r²SCAN+D3(BJ) predicts that Nb at the Ta position in MoTaS2Se2 (space group #187) (site fraction 1/4) (remark: doubtful: the cells may differ in a second way, such as a distortion that only some of them made, so their differences needn't come from the stated change) has a density of states within about 0.4 eV of the Fermi energy of 0.405 states/eV per atom.
PBEsol predicts that Sc substituting for Nb in Hf3Nb2Al3 (space group P63/mcm) (12.5% Sc) has a density of states within about 0.4 eV of the Fermi energy of 0.774 states/eV per atom.
rSCAN predicts that neutral Al on the Rh site in Al4RhRu3 (space group #229) (32-atom host supercell) (remark: doubtful) has a density of states within about 0.4 eV of the Fermi energy of 0.595 states/eV per atom.
r2SCAN predicts that Si at the As position (site 1 of 3) in Mo2PAs3 (space group #8) (doped with 16.7% silicon) has a density of states within about 0.4 eV of the Fermi energy of 0.306 states/eV per atom.
r2SCAN gives CoNiAg2Cu4 (space group Pm) a density of states within about 0.4 eV of the Fermi energy of 0.511 states/eV per atom, a spin polarization near the Fermi level of -40.55 %, a maximum site-projected spin moment of 2.119 μB and a formation energy referenced to the P3m1 phases of CoAgCu2 and NiAgCu2 of 0.594 meV per atom.
PBEsol predicts that Ta at the Ti position (site 1 of 2) in Ti4Si3Ge (space group #10) (doped with 25% tantalum) has a density of states within about 0.4 eV of the Fermi energy of 0.588 states/eV per atom.
vdW-DF-cx predicts that body-centered cubic Mo has a density of states within about 0.4 eV of the Fermi energy of 0.668 states/eV per atom.
MS2 gives InGaSb2 (space group R3m) (remark: doubtful) a density of states within about 0.4 eV of the Fermi energy of 0.051 states/eV per atom.
RPBE predicts that Se (space group Pm-3m) has a density of states within about 0.4 eV of the Fermi energy of 0.512 states/eV per atom.
PBE gives a neutral Mo vacancy (site 4 of 5) in Mo7WN8 (space group #8) (32-atom host supercell) a density of states within about 0.4 eV of the Fermi energy of 0.430 states/eV per atom.
SCAN gives Si5C4Ge (space group #8) a density of states within about 0.4 eV of the Fermi energy of 0.092 states/eV per atom.
PBE gives a neutral Nb vacancy (6-fold site) in Nb3Zr2SiCN3 (space group #8) (30-atom host supercell) a density of states within about 0.4 eV of the Fermi energy of 0.377 states/eV per atom.
PBE gives Ag on a lattice site in Al (space group #139) (site fraction 1/36) a density of states within about 0.4 eV of the Fermi energy of 0.396 states/eV per atom.
r2SCAN predicts that neutral H in an interstitial position in InAl3 (space group #166) (36-atom supercell at -1.5% (111) epitaxial strain) has a density of states within about 0.4 eV of the Fermi energy of 0.400 states/eV per atom.
PBEsol predicts that Zn at the Al position (site 3 of 5) in Al10MoW (space group #149) (site fraction 1/30) has a density of states within about 0.4 eV of the Fermi energy of 0.204 states/eV per atom.
PBE gives Sn4Pt (space group #68) a density of states within about 0.4 eV of the Fermi energy of 0.381 states/eV per atom.
r²SCAN+D3(BJ) predicts that gray As (space group #166) (remark: doubtful) has a density of states within about 0.4 eV of the Fermi energy of 0.097 states/eV per atom.
r²SCAN+SOC predicts that Nb at the Zr position in rock-salt ZrN (site fraction 1/16) (remark: doubtful) has a density of states within about 0.4 eV of the Fermi energy of 0.309 states/eV per atom.
rVV10 predicts that In at the W position (site 2 of 2) in WSiC2 (space group #156) (doped with 25% indium) has a density of states within about 0.4 eV of the Fermi energy of 0.290 states/eV per atom.
r2SCAN predicts that a neutral N vacancy in Nb3TiC2N2 (space group #187) (32-atom host supercell) has a density of states within about 0.4 eV of the Fermi energy of 0.403 states/eV per atom.
PBEsol gives a neutral Cr vacancy in AlB2-type CrB2 (space group #191) (24-atom host supercell) a density of states within about 0.4 eV of the Fermi energy of 0.600 states/eV per atom, a spin polarization near the Fermi level of 11.95 %, a total spin magnetic moment of the cell of 0.886 μB and a maximum site-projected spin moment of 0.759 μB.
WC gives Si4GeC3 (space group #215) (remark: doubtful) a density of states within about 0.4 eV of the Fermi energy of 0.116 states/eV per atom.
r²SCAN+D3(BJ)-ATM predicts that a neutral Nb vacancy in NbTaS2Te2 (space group #187) (24-atom host supercell) (remark: doubtful) has a density of states within about 0.4 eV of the Fermi energy of 0.523 states/eV per atom.
r2SCAN gives a freestanding sheet of CrTa3Te8 (remark: not the ground state) a density of states within about 0.4 eV of the Fermi energy of 0.410 states/eV per atom, a spin polarization near the Fermi level of 12.38 % and a maximum site-projected spin moment of 2.787 μB.
PBEsol gives a neutral Al vacancy in fluorite-type Al2Au (24-atom host supercell) a density of states within about 0.4 eV of the Fermi energy of 0.346 states/eV per atom.
r2SCAN predicts that Sn at the Zr position (site 1 of 4) in Zr8N5 (space group #115) (doped with 6.25% tin) has a density of states within about 0.4 eV of the Fermi energy of 0.463 states/eV per atom.
PBE predicts that Sn at the Bi position (3-fold site) in monoclinic PdBi2 (doped with 12.5% tin) has a density of states within about 0.4 eV of the Fermi energy of 0.460 states/eV per atom.
rev-vdW-DF2 gives Bi at the Se position (site 3 of 4) in TiZrHf2Se8 (space group #164) (doped with 12.5% bismuth) a density of states within about 0.4 eV of the Fermi energy of 0.293 states/eV per atom.
PBE predicts that B at the C position in AlTiC2 (space group #166) (site fraction 1/14) has a density of states within about 0.4 eV of the Fermi energy of 0.390 states/eV per atom.
LDA gives a neutral Sb vacancy in rock-salt LaSb (space group Fm-3m) (32-atom cell) a density of states within about 0.4 eV of the Fermi energy of 0.321 states/eV per atom.
r2SCAN gives neutral Cu on the Pt site in Cu6PtCo (space group #123) (32-atom host supercell) (remark: doubtful) a density of states within about 0.4 eV of the Fermi energy of 0.375 states/eV per atom and a spin polarization near the Fermi level of -26.10 %.
r²SCAN+rVV10 predicts that a neutral Mn vacancy in L12 Pt3Mn (32-atom host supercell) has a density of states within about 0.4 eV of the Fermi energy of 0.770 states/eV per atom, a spin polarization near the Fermi level of 10.84 %, a total spin magnetic moment of the cell of 31.85 μB and a maximum site-projected spin moment of 4.127 μB.